Computed values

Task: estimate the r2SCAN result for a Ga₂TaHf₃(100) slab (space group Fmm2).
Answer: γ_surf 2.24 J m⁻²

Task: estimate the r2SCAN+rVV10 result for a ZnCdTe₂(100) slab (space group P4̄m2).
Answer: γ_surf 0.40 J m⁻²

Q: What does r2SCAN+rVV10 give for the (111) surface of C15H8O2NF3 (space group Cc)?
A: The γ_surf is 0.13 J m⁻².

Q: What does r2SCAN give for the (201) facet of cementite (Fe₃C)?
A: The γ_surf is 2.35 J m⁻².

Q: What does r2SCAN give for a NiLaGe₃(101) slab (space group I4mm) (spin polarization neglected)?
A: The γ_surf is 1.11 J m⁻².

Task: estimate the r2SCAN result for a U₃O₁₀H₂(110) slab (space group P1̄).
Answer: γ_surf 0.37 J m⁻²

Q: What does r2SCAN give for a chalcopyrite SnCdP₂(211) slab?
A: The γ_surf is 0.73 J m⁻².

Task: estimate the r2SCAN result for an Al₄Y₄O₁₁(112) slab (space group P1) (remark: may be polar).
Answer: γ_surf 1.57 J m⁻²

Task: estimate the r2SCAN+rVV10 result for a Magnéli phase V₅O₉(102̄) slab.
Answer: γ_surf 1.17 J m⁻²

Q: What does r2SCAN+rVV10 give for the (114) surface of CuIn3Sb2Te2 (space group P-4m2)?
A: The γ_surf is 0.50 J m⁻².

Q: What does r2SCAN+rVV10 give for a RaSbO₂I(150) slab (space group Cmcm)?
A: The γ_surf is 0.42 J m⁻².

Q: What does r2SCAN give for a RuNdBa₂O₆(111) slab (space group C2/m)?
A: The γ_surf is 1.09 J m⁻².

Task: estimate the r2SCAN result for an Al₉Fe₃Y(021) slab (space group C2/m).
Answer: γ_surf 1.42 J m⁻²

Q: What does r2SCAN give for a hexagonal Li₃P(101̄0) slab (space group P6₃/mmc)?
A: The γ_surf is 0.55 J m⁻².

Q: What does r2SCAN give for a CaTeO₃(100) slab (space group P2₁)?
A: The γ_surf is 0.25 J m⁻².

Q: What does r2SCAN give for a Ba₂O₅S(100) slab (space group I4/mcm) (remark: perhaps lowered by a distortion)?
A: The γ_surf is 0.27 J m⁻².